Calculated properties

* second transition state in the aqueous cleavage of the Si-H bond of Si-H on the dimer of a nine-atom cage cut from Si(100) and capped with H (a cluster model of silicon) by F⁻, 3 further explicit waters, etchant at 1 mol/L, associative path; at this point: Si-H breaks and H transfer: B3LYP-D4/C-PCM distance between the central Si and the leaving H 2.099 Å, imaginary frequency (absolute value) 891 1/cm
* transition state of the gas-phase ligand exchange SiH2I2 + Si(CH3)3(N(CH3)2) → SiHI2N(CH3)2 + SiH(CH3)3, via the spin-singlet route: ωB97X-D3(BJ) length of the breaking Si–H bond 1.69 Å, Mayer bond order of the scissile silicon–hydrogen bond 0.41, length of the breaking Si–N bond 2.13 Å, Mayer bond order of the scissile silicon–nitrogen bond 0.48, forming Si–N bond length 1.81 Å, forming-bond Si-N Mayer BO 0.87